Simulation summary

CdIn4P4S in R3m / r2SCAN+rVV10 / shear modulus 30 GPa / Young's modulus 78 GPa
orthorhombic Ba$_2$PdH$_4$ in Pnma / DD-RSH-CAM with spin-orbit coupling / theoretical band gap 2.2 eV